{"compound": "Bi2SnSb2Se4(0001) surface", "space_group": "P-3m1", "method": "r2SCAN+rVV10", "workfunction [eV]": 3.74}
{"compound": "Hf4Zr3N", "space_group": "P1", "method": "r2SCAN", "calculated density [g cm⁻³]": 10.28, "energy above the convex hull of competing phases [meV per atom]": 22, "crystal binding energy relative to isolated atoms [eV/atom]": 6.43, "Fermi-level density of states [per eV per atom]": 0.59}
{"compound": "AcRuO3", "space_group": "Pm-3m", "method": "r2SCAN", "formation enthalpy [eV/atom]": -2.30}
{"compound": "Cr3Co2SiC", "space_group": "Fd-3m", "method": "PBEsol", "formation enthalpy [eV/atom]": -0.30}
{"compound": "MgFe2Ir4Al(101) surface", "space_group": "I4_1/amd", "method": "r2SCAN", "surface energy γ [J/m2]": 2.60}
{"compound": "MnVO3", "space_group": "Cc", "method": "r2SCAN+U", "remark": "not an altermagnet", "maximum spin polarization of the current over all directions [%]": 0.00, "maximum altermagnetic splitting ΔE_max [eV]": 0.00, "mean altermagnetic spin-splitting energy ⟨ΔE⟩ [eV]": 0.000}
{"compound": "HgMn4Te4", "space_group": "I4/mmm", "method": "HSE06", "calculated energy band gap [eV]": 2.51}
{"compound": "BaB5O4", "space_group": "Pmn2_1", "method": "PBEsol", "shear modulus G [GPa]": 96, "E-modulus [GPa]": 235}